DFT (LDA) gives Ge3Se4O2 (P1) (remark: doubtful: it includes the strain energy of another functional's geometry) a mixing energy relative to GeO2 and GeSe2 in the P3121 structure of 60.36 meV atom⁻¹.